gas-phase reaction AlH(CH₃)(NH₂) + NH₃ → AlH(NH₂)₂ + CH₄ / transition-state theory with Eckart tunneling on PW6B95-D3(BJ)//ωB97X-D3(BJ) (remark: the same calculation in ωB97M-V missed its lab check on rates) / log10 of the bimolecular rate constant in cm³/(molecule·s) at 100 °C (high-pressure limit): -18.4 / log10 of the bimolecular rate constant in cm³/(molecule·s) at 200 °C (high-pressure limit): -17.3 / log10 of the bimolecular rate constant in cm³/(molecule·s) at 300 °C (high-pressure limit): -16.6 / log10 of the bimolecular rate constant in cm³/(molecule·s) at 400 °C (high-pressure limit): -16.0
gas-phase protolysis Ti(N(CH3)2)3Cp + HI → Ti(N(CH3)2)2CpI + HN(CH3)2 / transition-state theory with Eckart tunneling on PW6B95-D3(BJ)//ωB97X-D3(BJ) (remark: the same calculation in ωB97M-V missed its lab check on rates; in ωB97M-V at 300 °C it's limited by collisions, so only an upper bound; overstated, as the saddle lies below the reactants) / log10 of the bimolecular rate constant in cm³/(molecule·s) at 100 °C (high-pressure limit): -9.6 / log10 of the bimolecular rate constant in cm³/(molecule·s) at 200 °C (high-pressure limit): -9.6 / log10 of the bimolecular rate constant in cm³/(molecule·s) at 300 °C (high-pressure limit): -9.5 / log10 of the bimolecular rate constant in cm³/(molecule·s) at 400 °C (high-pressure limit): -9.5
the gas-phase protolysis Al(CH3CH(CH3)O)(CH3)2 + CH3SH → Al(CH3S)(CH3)2 + CH3CH(CH3)OH / transition-state theory with Eckart tunneling on PBE0-D3(BJ)//ωB97X-D3(BJ) (remark: the same calculation in ωB97M-V missed its lab check on rates; overstated, as the saddle lies below the reactants) / log10 of the bimolecular rate constant in cm³/(molecule·s) at 100 °C (high-pressure limit): -12.9 / log10 of the bimolecular rate constant in cm³/(molecule·s) at 200 °C (high-pressure limit): -12.3 / log10 of the bimolecular rate constant in cm³/(molecule·s) at 300 °C (high-pressure limit): -12.5 / log10 of the bimolecular rate constant in cm³/(molecule·s) at 400 °C (high-pressure limit): -12.9
gas-phase reaction WBr₅ + PH₃ → W(PH₂)Br₄ + HBr / transition-state theory with Eckart tunneling on ωB97M-V//ωB97X-D3(BJ) (remark: this method missed its lab check on rates; strong spin-orbit coupling is left out) / log10 of the bimolecular rate constant in cm³/(molecule·s) at 100 °C (high-pressure limit): -23.7 / log10 of the bimolecular rate constant in cm³/(molecule·s) at 200 °C (high-pressure limit): -21.7 / log10 of the bimolecular rate constant in cm³/(molecule·s) at 300 °C (high-pressure limit): -20.3 / log10 of the bimolecular rate constant in cm³/(molecule·s) at 400 °C (high-pressure limit): -19.4